r2SCAN meta-GGA run on La2NBi (space group P4/nmm) finished: density of states within about 0.2 eV of the Fermi level = 0.085 states/eV per atom
HSE06 hybrid DFT run on ZrMoSi(010) surface (space group Pnma, No. 62), 3.5 Å thick film finished: density of states within about 0.2 eV of the Fermi level = 0.456 states/eV per atom
HSEsol run on In5Sn(10-10) surface (space group R32, No. 155), 9.9 Å thick film (remark: doubtful) finished: density of states within about 0.2 eV of the Fermi level = 0.337 states/eV per atom
r2SCAN meta-GGA run on SrCa2Ga (space group P4/mmm, No. 123) finished: density of states within about 0.2 eV of the Fermi level = 0.889 states/eV per atom, mean Fermi velocity = 3.859 10⁵ m/s
r2SCAN meta-GGA run on Ag8Sb(100) surface (space group I4/mmm, No. 139), 8.7 Å thick film finished: density of states within about 0.2 eV of the Fermi level = 0.266 states/eV per atom
DFT-LDA run on CrRh8, (100) slab, approximately 8 Å thick, {110} in cubic notation, with cobalt replacing the outermost rhodium (remark: doubtful) finished: density of states within about 0.2 eV of the Fermi level = 1.563 states/eV per atom, spin polarisation near the Fermi level = -23.23 %, largest spin moment on one atom = 1.901 μB
DFT (PBEsol) run on MAX-phase Hf2AlC(11-20) surface, 8.1 Å thick film finished: density of states within about 0.2 eV of the Fermi level = 0.722 states/eV per atom
DFT (PBEsol) run on La4Pd2Sn5(110) surface (space group C2/m, No. 12), 4.3 Å thick film finished: density of states within about 0.2 eV of the Fermi level = 0.911 states/eV per atom
AM05 run on TiTaW2(110) surface (space group F-43m, No. 216), 4.5 Å thick film finished: density of states within about 0.2 eV of the Fermi level = 1.375 states/eV per atom
HSE06 hybrid DFT run on La3As2S (space group P-3m1), (11-20) surface, 12.8 Å film (remark: doubtful) finished: density of states within about 0.2 eV of the Fermi level = 0.349 states/eV per atom
DFT (PBEsol) run on CrRh2(001) surface (space group I41/amd, No. 141), 16.9 Å thick film finished: density of states within about 0.2 eV of the Fermi level = 1.086 states/eV per atom, spin polarisation near the Fermi level = 40.23 %, largest spin moment on one atom = 2.689 μB
BLYP run on ZrPo(10-10) surface (space group P63/mmc, No. 194), 9.8 Å thick film finished: density of states within about 0.2 eV of the Fermi level = 0.839 states/eV per atom
r2SCAN meta-GGA run on NiAu8 (space group I4/mmm, No. 139) finished: density of states within about 0.2 eV of the Fermi level = 0.351 states/eV per atom
DFT (PBEsol) run on Y2CoZn(110) surface (space group Fm-3m, No. 225), 12.0 Å thick film finished: density of states within about 0.2 eV of the Fermi level = 0.844 states/eV per atom
vdW-DF-cx run on Ir6Al2B(111) surface (space group Fm-3m, No. 225), 9.1 Å thick film finished: density of states within about 0.2 eV of the Fermi level = 0.876 states/eV per atom
LDA (VWN) run on Au3Ag2In2(110) surface (space group C2/m, No. 12), 7.6 Å thick film finished: density of states within about 0.2 eV of the Fermi level = 0.329 states/eV per atom